Computed values

Within r2SCAN, a (001) slab of SnGe$_2$ (space group Imma) (12.0 Å film with H-terminated surfaces) is found to have a distance between the film's outermost nuclei other than H of 10.84 Å and a shortest distance between two atoms other than H of 2.453 Å.

Within r2SCAN, the (100) surface of Ge (space group P43212) (8.9 Å film, hydrogen-capped) is found to have a distance between the film's outermost nuclei other than H of 7.947 Å and a shortest distance between two atoms other than H of 2.445 Å.

Within r2SCAN, a (110) slab of ordered Sn$_{0.25}$Ge$_{0.75}$ (space group Imm2) (11.9 Å film with H-terminated surfaces) is found to have a distance between the film's outermost nuclei other than H of 11.49 Å and a shortest distance between two atoms other than H of 2.467 Å.

Within r2SCAN, a (010) slab of ordered Si$_{0.5}$Ge$_{0.5}$ (space group Cm) (7.9 Å film with H-terminated surfaces) is found to have a distance between the film's outermost nuclei other than H of 5.880 Å and a shortest distance between two atoms other than H of 2.340 Å.